Relaxed structures from a DFT study of interstitial H in amorphous In-Si oxide (In:Si = 14:1)

They can include metastable forms and reference structures, such as a clean host or a free molecule. Learned potentials proposed many of the starting structures, and made any amorphous part.

A periodic cell (HIn56O92Si4, charge -1), relaxed in r2SCAN:
153
Lattice="12.6 0 0 0 12.6 0 0 0 12.6" pbc="T T T"
O 10.336 5.936 0.031
In 5.686 6.095 0.222
O 1.334 11.467 0.22
O 0.45 5.394 0.327
In 6.908 11.586 0.274
In 10.294 2.211 0.466
Si 11.788 6.453 0.478
O 4.977 1.859 0.581
O 8.703 3.469 0.808
O 7.755 6.756 0.792
In 1.132 9.19 0.783
O 5.217 8.155 0.909
O 10.579 0.149 0.987
O 7.881 0.658 1.119
O 11.702 10.115 1.094
O 2.564 3.236 1.202
O 8.487 10.421 1.202
In 3.359 11.71 1.204
In 6.925 2.479 1.324
In 0.447 3.466 1.508
In 12.478 12.284 1.581
In 7.345 8.607 1.677
In 9.383 5.1 1.918
O 5.454 11.501 1.912
O 2.491 7.074 2.003
O 2.861 9.87 1.959
O 10.989 3.573 2.09
In 3.151 5.095 2.14
O 5.195 5.4 2.067
O 11.584 6.843 2.059
In 4.05 2.065 2.42
In 9.136 12.297 2.503
O 2.811 0.484 2.618
O 0.125 1.638 2.64
In 4.147 8.198 2.829
O 0.543 8.832 2.839
In 11.047 8.936 2.856
O 8.962 8.369 3.14
O 7.111 3.468 3.154
O 1.254 4.729 3.189
In 0.764 6.786 3.195
O 5.848 1.06 3.424
O 6.172 8.798 3.434
O 0.425 11.638 3.449
Si 5.915 12.022 3.4
O 10.333 10.823 3.53
O 7.449 11.576 3.688
O 9.265 1.368 3.793
O 3.977 3.621 3.756
In 11.062 2.38 3.909
In 5.781 4.875 3.97
In 1.78 10.127 3.982
In 1.339 0.875 4.21
In 9.366 6.528 4.343
O 4.508 6.574 4.444
In 8.535 9.957 4.503
O 3.24 8.866 4.628
O 4.984 11.411 4.582
In 7.443 2.098 4.719
O 11.079 7.818 4.765
O 11.609 4.076 4.942
O 7.206 6.067 4.991
O 1.213 6.718 5.215
O 2.446 11.905 5.163
O 12.016 0.895 5.269
In 6.12 7.883 5.323
In 11.434 11.432 5.306
O 1.764 2.562 5.457
In 1.02 4.568 5.46
O 0.376 9.943 5.654
Si 3.977 11.995 5.732
In 3.772 3.101 5.814
O 5.942 3.454 5.869
O 9.412 11.284 5.859
O 8.72 3.397 5.973
In 3.171 7.233 6.048
O 4.428 0.905 6.1
O 7.857 8.839 6.102
In 12.498 7.917 6.396
O 9.339 6.223 6.512
O 7.365 0.912 6.596
In 10.625 4.466 6.718
O 2.923 5.045 6.699
In 7.448 4.922 6.761
O 4.999 7.733 7.045
O 3.876 10.949 6.973
O 12.47 5.409 7.195
In 12.531 1.203 7.339
In 1.534 10.813 7.265
O 1.866 8.497 7.387
In 8.113 11.545 7.355
O 11.995 11.673 7.428
O 1.779 0.3 7.635
O 10.968 2.494 7.593
In 9.232 8.083 7.636
In 8.934 2.134 7.682
In 5.709 1.599 7.754
O 3.938 2.807 7.901
O 11.306 8.319 8.019
O 9.222 4.331 8.389
O 6.101 5.182 8.362
O 9.299 10.09 8.482
O 9.291 0.278 8.59
In 3.843 4.726 8.739
O 6.683 11.063 8.74
O 0.784 2.693 8.844
In 4.614 10.972 8.888
In 2.608 1.576 8.981
In 5.702 7.32 9.007
O 4.528 0.438 9.149
O 7.258 2.328 9.098
In 0.536 4.917 9.052
O 7.683 7.959 9.091
In 10.807 11.399 9.154
In 2.476 8.372 9.382
O 2.208 10.567 9.352
O 3.709 6.647 9.455
O 10.087 6.532 9.705
Si 9.874 4.916 9.767
O 4.575 9.113 9.78
O 0.79 6.983 9.873
O 12.267 0.233 9.958
O 11.359 4.301 10.05
In 7.907 9.841 10.089
In 6.692 4.189 10.199
In 11.521 8.085 10.157
O 2.133 4.571 10.324
In 8.394 0.809 10.437
In 11.938 2.243 10.409
O 4.739 3.396 10.355
O 11.891 10.166 10.59
O 8.651 4.742 10.819
In 0.993 11.485 10.767
O 6.406 6.421 10.892
O 9.171 11.471 10.936
O 9.913 2.015 10.999
O 2.707 1.473 11.083
In 4.718 0.88 11.247
O 6.645 0.298 11.282
O 9.563 8.686 11.252
In 8.547 6.845 11.413
In 1.954 6.384 11.626
O 2.482 8.527 11.732
In 3.238 3.453 11.817
O 6.663 9.778 11.798
In 4.57 9.303 11.888
O 4.216 11.432 11.94
O 12.362 7.766 12.276
O 12.346 2.342 12.44
O 6.559 4.062 12.37
In 10.182 10.39 12.369
H 7.54 4.165 12.516
O 3.601 5.46 12.501

A periodic cell (HIn56O92Si4, charge -1), relaxed in HSE06:
153
Lattice="12.6 0 0 0 12.6 0 0 0 12.6" pbc="T T T"
O 10.335 5.936 0.091
In 5.686 6.127 0.198
O 1.299 11.438 0.228
O 0.451 5.397 0.334
In 6.91 11.581 0.287
In 10.319 2.226 0.486
Si 11.795 6.453 0.509
O 5.004 1.884 0.57
O 8.729 3.468 0.842
O 7.728 6.783 0.792
In 1.118 9.18 0.796
O 5.21 8.189 0.875
O 10.577 0.195 1.058
O 11.66 10.103 1.092
O 7.86 0.642 1.154
O 2.588 3.26 1.167
O 8.458 10.392 1.185
In 3.341 11.684 1.244
In 6.947 2.486 1.301
In 0.476 3.457 1.519
In 12.459 12.265 1.593
In 7.332 8.599 1.7
O 5.447 11.511 1.923
In 9.43 5.062 1.983
O 2.493 7.066 1.998
O 2.839 9.856 1.969
O 11.021 3.561 2.107
In 3.16 5.093 2.119
O 5.184 5.472 2.055
O 11.612 6.844 2.088
In 4.075 2.068 2.397
In 9.13 12.323 2.531
O 2.822 0.511 2.594
O 0.142 1.633 2.649
In 4.14 8.179 2.812
O 0.534 8.832 2.848
In 11.046 8.945 2.87
O 7.082 3.454 3.137
O 8.963 8.389 3.136
O 1.275 4.733 3.183
In 0.796 6.786 3.196
O 6.137 8.771 3.417
O 0.451 11.637 3.435
Si 5.921 12.02 3.408
O 5.852 1.051 3.45
O 10.341 10.842 3.539
O 3.995 3.617 3.723
O 7.452 11.552 3.679
O 9.27 1.385 3.824
In 11.087 2.359 3.915
In 5.777 4.885 3.935
In 1.775 10.124 3.99
In 1.358 0.874 4.201
In 9.351 6.561 4.348
O 4.501 6.568 4.445
In 8.56 9.965 4.504
O 3.205 8.833 4.601
O 5.005 11.406 4.602
In 7.434 2.123 4.724
O 11.032 7.889 4.798
O 11.617 4.046 4.95
O 7.2 6.072 4.96
O 2.468 11.915 5.136
O 1.173 6.707 5.224
O 12.049 0.879 5.272
In 6.111 7.873 5.302
In 11.429 11.446 5.324
O 1.803 2.572 5.419
In 1.02 4.553 5.46
O 0.378 9.982 5.672
Si 3.982 12 5.73
In 3.794 3.11 5.798
O 5.934 3.484 5.828
O 9.413 11.286 5.862
O 8.696 3.405 5.996
In 3.164 7.224 6.034
O 7.875 8.798 6.039
O 4.443 0.897 6.124
In 12.494 7.958 6.378
O 9.333 6.206 6.498
O 7.363 0.942 6.618
In 10.623 4.455 6.711
In 7.439 4.939 6.723
O 2.941 5.038 6.677
O 4.994 7.752 7.015
O 3.845 10.954 6.971
O 12.488 5.319 7.212
In 1.523 10.826 7.286
In 12.512 1.192 7.352
O 1.853 8.482 7.369
In 8.143 11.595 7.364
O 10.948 2.471 7.544
O 11.973 11.683 7.454
O 1.761 0.303 7.639
In 9.217 8.101 7.587
In 8.919 2.161 7.708
In 5.706 1.59 7.786
O 3.943 2.8 7.895
O 11.278 8.256 7.999
O 6.135 5.205 8.331
O 9.257 4.328 8.403
O 9.306 10.104 8.467
O 9.288 0.303 8.617
In 3.857 4.739 8.711
O 6.705 11.073 8.705
In 4.661 10.959 8.838
O 0.766 2.644 8.883
In 2.615 1.569 8.971
In 5.709 7.326 8.975
O 7.662 7.998 9.006
O 7.253 2.336 9.114
In 0.525 4.881 9.074
O 4.532 0.411 9.168
In 10.789 11.404 9.181
O 2.136 10.523 9.348
O 3.728 6.663 9.399
In 2.468 8.355 9.357
Si 9.894 4.892 9.788
O 10.104 6.504 9.767
O 4.549 9.132 9.757
O 0.786 6.98 9.875
O 12.257 0.186 10.024
O 11.367 4.262 10.077
In 11.515 8.057 10.134
In 7.908 9.827 10.063
In 6.71 4.229 10.184
O 4.755 3.531 10.316
O 2.136 4.596 10.308
In 8.397 0.802 10.462
In 11.951 2.201 10.45
O 11.847 10.114 10.578
O 8.667 4.716 10.831
In 0.944 11.389 10.786
O 6.448 6.439 10.874
O 9.179 11.454 10.941
O 9.928 1.975 11.036
O 2.773 1.543 11.058
O 9.521 8.661 11.236
O 6.649 0.32 11.313
In 4.703 0.816 11.282
In 8.582 6.805 11.468
In 1.933 6.391 11.63
O 2.467 8.526 11.733
O 6.62 9.853 11.723
In 3.282 3.496 11.785
In 4.555 9.321 11.86
O 4.161 11.433 11.976
O 12.353 7.761 12.293
O 6.579 4.089 12.373
In 10.139 10.322 12.367
O 12.354 2.351 12.461
H 7.549 4.202 12.516
O 3.602 5.495 12.479

A periodic cell (In56O92Si4), relaxed in r2SCAN:
152
Lattice="12.6 0 0 0 12.6 0 0 0 12.6" pbc="T T T"
In 5.669 6.053 0.316
O 1.347 11.466 0.26
In 6.865 11.572 0.326
In 10.343 2.079 0.422
O 0.479 5.417 0.38
O 8.649 3.19 0.453
Si 11.842 6.497 0.497
O 4.863 1.735 0.579
O 7.879 6.653 0.81
In 1.207 9.167 0.85
O 10.561 0.058 0.979
O 5.336 8.225 0.979
In 9.229 4.986 1.142
O 11.715 10.112 1.112
O 7.798 0.637 1.177
In 6.842 2.513 1.171
O 2.528 3.258 1.222
O 8.461 10.387 1.254
In 3.355 11.718 1.256
In 0.384 3.507 1.506
In 12.473 12.234 1.618
In 7.39 8.555 1.711
O 10.811 3.701 2.002
O 2.887 9.87 2.022
O 5.427 11.548 1.968
O 11.498 6.84 2.059
O 2.427 7.109 2.079
In 3.078 5.123 2.157
O 5.065 5.893 2.269
In 3.983 2.074 2.426
In 9.106 12.343 2.531
O 2.706 0.52 2.611
O 12.589 1.687 2.637
In 11.047 8.956 2.832
In 4.207 8.092 2.876
O 0.526 8.847 2.891
O 7.155 3.568 3.007
O 9.024 8.294 3.142
O 1.175 4.742 3.204
In 0.669 6.798 3.27
Si 5.881 12.112 3.435
O 5.791 1.151 3.463
O 10.269 10.811 3.533
O 0.381 11.635 3.502
O 6.336 8.849 3.559
O 4.004 3.699 3.692
O 7.421 11.695 3.737
O 9.237 1.428 3.796
In 10.995 2.482 3.901
In 5.826 4.917 3.942
In 1.81 10.119 4.024
In 1.265 0.909 4.214
In 8.41 10.001 4.436
O 3.292 8.835 4.635
O 4.97 11.459 4.607
In 7.434 2.204 4.677
O 4.63 6.562 4.688
In 9.27 7.009 4.831
O 11.208 7.757 4.776
O 11.581 4.127 4.974
O 7.363 6.043 4.963
O 2.426 11.949 5.139
O 11.962 0.933 5.279
O 1.265 6.726 5.256
In 11.407 11.432 5.309
O 1.796 2.609 5.399
In 6.173 7.859 5.407
In 1.021 4.591 5.492
O 0.389 9.944 5.692
Si 3.942 12.044 5.738
In 3.801 3.144 5.791
O 5.959 3.565 5.772
O 9.355 11.242 5.834
O 8.73 3.437 6.009
O 8.148 8.578 5.981
O 4.424 0.938 6.122
In 3.213 7.259 6.135
In 12.571 7.911 6.483
O 7.356 1.007 6.616
O 2.935 5.054 6.742
In 10.645 4.456 6.793
In 7.442 4.917 6.831
O 9.37 6.216 6.759
O 3.811 10.971 6.958
O 5.075 7.876 7.131
O 12.476 5.453 7.227
In 1.506 10.846 7.298
In 8.133 11.652 7.348
In 12.502 1.204 7.35
O 1.91 8.499 7.431
O 11.952 11.689 7.426
O 1.762 0.334 7.623
In 8.917 2.181 7.747
O 10.964 2.506 7.653
In 5.7 1.571 7.828
O 3.969 2.814 7.872
In 9.327 8.079 7.876
O 11.396 8.417 8.101
O 9.212 4.303 8.48
O 6.147 5.201 8.461
O 9.281 10.136 8.496
O 9.281 0.306 8.618
O 6.656 11.088 8.657
O 0.799 2.753 8.816
In 3.866 4.717 8.765
In 4.589 10.943 8.844
In 2.606 1.612 8.97
In 0.568 4.961 9.085
In 5.685 7.328 9.07
O 4.494 0.404 9.154
O 7.242 2.341 9.18
O 7.683 8.008 9.24
In 10.813 11.437 9.194
O 3.689 6.652 9.449
In 2.478 8.4 9.442
O 2.194 10.585 9.376
O 10.079 6.601 9.634
Si 9.87 4.98 9.811
O 4.582 9.129 9.808
O 12.308 0.277 9.928
O 0.797 7.01 9.921
O 11.363 4.375 10.084
In 7.875 9.995 10.084
O 4.711 3.373 10.304
In 11.561 8.13 10.254
In 11.973 2.298 10.378
In 6.671 4.165 10.422
O 2.146 4.57 10.379
In 8.373 0.86 10.48
O 11.897 10.23 10.644
In 1.012 11.548 10.806
O 9.98 1.985 10.935
O 8.633 4.898 10.88
O 6.317 6.514 10.99
O 9.178 11.523 10.963
O 2.682 1.457 11.067
In 8.401 7.032 11.232
O 6.627 0.262 11.29
In 4.664 0.776 11.254
O 9.607 8.734 11.272
In 1.982 6.371 11.646
O 2.553 8.502 11.774
O 6.693 9.784 11.793
In 3.334 3.434 11.87
In 4.61 9.282 11.917
O 4.222 11.384 12.002
O 12.466 7.809 12.338
O 12.356 2.352 12.438
O 10.466 6.027 12.42
In 10.18 10.443 12.408
O 6.197 4.078 12.501
O 3.586 5.464 12.587
